[HSE06+BSE] anatase-type ZrO2 (#141), at 8 GPa: Eb (lowest direct exciton) = 0.533 eV, refractive index at λ = 589 nm from the Bethe–Salpeter equation = 2.145; vs experiment: ZrO2 (phase not stated) at ambient pressure: refractive index = 2.13
[HSE06+BSE] BaHfAs2O8 (#12): Eb (lowest direct exciton) = 1.215 eV, lowest dipole-allowed exciton energy = 4.996 eV, refractive index at λ = 589 nm from the Bethe–Salpeter equation = 1.837
[HSE06+BSE] La2LuAlO6 (lanthanum lutetium aluminum oxide) (#148) (remark: doubtful): Eb (lowest direct exciton) = 0.566 eV, lowest dipole-allowed exciton energy = 5.601 eV, refractive index at λ = 589 nm from the Bethe–Salpeter equation = 2.128
[HSE06+BSE] LaZrSbO6 (P312) (remark: doubtful): Eb (lowest direct exciton) = 0.609 eV, refractive index at λ = 589 nm from the Bethe–Salpeter equation = 1.994